With BEEF-vdW, we obtain for the (010) surface of TiMo3 [Immm] (6.6 Å film) a density of states within about 0.2 eV of the Fermi energy of 1.327 states/eV per atom.

With BEEF-vdW, we obtain for Au2Zn2In [I4/mmm] a density of states within about 0.2 eV of the Fermi energy of 0.333 states/eV per atom.

Calculations on a thin film exposing the (001) face of Pd3AuSn (~9 Å thick, indexed on the ordered crystal's axes) with r²SCAN yield a density of states within about 0.2 eV of the Fermi energy of 0.445 states/eV per atom.

Calculations on Y3CoTe [P2_1/m] with PBEsol yield a density of states within about 0.2 eV of the Fermi energy of 0.815 states/eV per atom, a G_Hill of 32.52 GPa, a Young's modulus (Voigt–Reuss–Hill average) of 83.37 GPa, a Poisson's ratio (Voigt–Reuss–Hill average) of 0.282, an isotropic aggregate VP of 4.202 km/s and a polycrystalline shear wave velocity of 2.316 km/s.

With r²SCAN, we obtain for MnFeS3 [P21/m] a density of states within about 0.2 eV of the Fermi energy of 0.265 states/eV per atom, an electron spin polarization in an energy window around EF of 29.26 % and a largest local spin magnetic moment μ_spin of 3.451 μB.

With PBEsol, we obtain for MoRh3Zn2 [P4/mmm] a density of states within about 0.2 eV of the Fermi energy of 0.611 states/eV per atom, a G_Hill of 100.3 GPa, a Young's modulus (Voigt–Reuss–Hill average) of 262.1 GPa, a C11 of 380.6 GPa, a C12 of 126.2 GPa and a C13 of 194.3 GPa.

With PBEsol, we obtain for TiFe2In [P4/mmm] a density of states within about 0.2 eV of the Fermi energy of 1.047 states/eV per atom, an average Fermi velocity of 1.722 10⁵ m/s, an electron spin polarization in an energy window around EF of -71.91 % and a largest local spin magnetic moment μ_spin of 0.507 μB.

Calculations on a (101)-oriented surface of Ca2Rh [I4/mcm] (4.6 Å thin film) with HSE06 yield a density of states within about 0.2 eV of the Fermi energy of 0.488 states/eV per atom.

Calculations on a (110)-oriented surface of Mg4ZnGa [P4/mmm] (9.2 Å thin film) with HSE06 (remark: doubtful) yield a density of states within about 0.2 eV of the Fermi energy of 0.278 states/eV per atom.

Calculations on a (100)-oriented surface of ordered In0.5Al0.5As0.5Sb0.5 [Pmmn] (7.5 Å thin film) with r²SCAN (remark: doubtful) yield a density of states within about 0.2 eV of the Fermi energy of 0.417 states/eV per atom.

With r2SCAN+SOC, we obtain for the (100) surface of Ti2Ga5 [P4/mbm] (13.6 Å film) a density of states within about 0.2 eV of the Fermi energy of 0.737 states/eV per atom.

With vdW-DF-C09, we obtain for K2OsBr6 [C2/m] a density of states within about 0.2 eV of the Fermi energy of 0.634 states/eV per atom, an electron spin polarization in an energy window around EF of -98.84 % and a largest local spin magnetic moment μ_spin of 1.306 μB.

Calculations on a (010)-oriented surface of RhAsTe [P2_1/c] (9.3 Å thin film) with PBEsol yield a density of states within about 0.2 eV of the Fermi energy of 0.468 states/eV per atom.

With HISS, we obtain for Ti2PtNiAl2 [P-6m2] a density of states within about 0.2 eV of the Fermi energy of 0.503 states/eV per atom.

Calculations on the (100) surface of PtNi2Ga [I-4m2] (7.5 Å film) with LDA yield a density of states within about 0.2 eV of the Fermi energy of 1.287 states/eV per atom.

Calculations on Sc2CoSi2 [C2/m] with PBEsol yield a density of states within about 0.2 eV of the Fermi energy of 0.714 states/eV per atom.

Calculations on a (100)-oriented surface of CaPdAgSi2 [I-4m2] (4.2 Å thin film) with LDA (remark: doubtful) yield a density of states within about 0.2 eV of the Fermi energy of 0.381 states/eV per atom.

Calculations on a (010)-oriented surface of Ag4CuIn [Amm2] (5.9 Å thin film) with PBEsol (remark: doubtful) yield a density of states within about 0.2 eV of the Fermi energy of 0.333 states/eV per atom.

Calculations on Ga8Sn [I4/mmm] with PBEsol yield a density of states within about 0.2 eV of the Fermi energy of 0.385 states/eV per atom.

With r²SCAN, we obtain for a thin film exposing the (11-20) face of Mn2FeCo (about 7 Å thick, with nickel in place of the outermost manganese) a density of states within about 0.2 eV of the Fermi energy of 0.910 states/eV per atom, an electron spin polarization in an energy window around EF of -21.05 % and a largest local spin magnetic moment μ_spin of 3.751 μB.

Calculations on a (110)-oriented surface of Ti2Fe [I4/mmm] (6.3 Å thin film) with LDA yield a density of states within about 0.2 eV of the Fermi energy of 0.956 states/eV per atom.

Calculations on the (001) surface of Hf2V2C3 [C2/m] (5.0 Å film) with PBEsol yield a density of states within about 0.2 eV of the Fermi energy of 0.961 states/eV per atom.

Calculations on YGa3 [Pm-3m] with LDA yield a density of states within about 0.2 eV of the Fermi energy of 0.401 states/eV per atom and an average Fermi velocity of 7.775 10⁵ m/s.

Calculations on the (001) surface of WSTe [F-43m] (15.2 Å film) with r²SCAN yield a density of states within about 0.2 eV of the Fermi energy of 0.667 states/eV per atom.

With LDA, we obtain for a (101)-oriented surface of Ni5Cu [P4/mmm] (7.2 Å thin film) a density of states within about 0.2 eV of the Fermi energy of 1.634 states/eV per atom, an electron spin polarization in an energy window around EF of -78.66 % and a largest local spin magnetic moment μ_spin of 0.722 μB.

Calculations on FeCo2Ni2 [I4mm] with r²SCAN yield a density of states within about 0.2 eV of the Fermi energy of 0.801 states/eV per atom, an electron spin polarization in an energy window around EF of -63.81 %, a G_Hill of 81.32 GPa, a Young's modulus (Voigt–Reuss–Hill average) of 215.8 GPa, a C11 of 376.7 GPa and a C12 of 80.26 GPa.

With HISS, we obtain for a thin film exposing the (001) face of Pt3AgCu8 (t_film ≈ 13 Å, surface ∥ parent {111}_cubic) (remark: doubtful) a density of states within about 0.2 eV of the Fermi energy of 0.217 states/eV per atom.

Calculations on a (100)-oriented surface of Nb3N [Pnma] (13.7 Å thin film) with HSE06 yield a density of states within about 0.2 eV of the Fermi energy of 0.369 states/eV per atom.

With r²SCAN, we obtain for ZrCo2P2 [P-3m1] a density of states within about 0.2 eV of the Fermi energy of 0.814 states/eV per atom.

With r²SCAN, we obtain for a (10-10)-oriented surface of HfMo2N3 [P6_322] (13.0 Å thin film) a density of states within about 0.2 eV of the Fermi energy of 0.348 states/eV per atom.

With optB88-vdW, we obtain for a (100)-oriented surface of Ca2Pt2Ge [Fdd2] (7.3 Å thin film) a density of states within about 0.2 eV of the Fermi energy of 0.604 states/eV per atom.

With HSE06, we obtain for a (100)-oriented surface of YNiSiN [P4/nmm] (9.0 Å thin film) a density of states within about 0.2 eV of the Fermi energy of 0.427 states/eV per atom.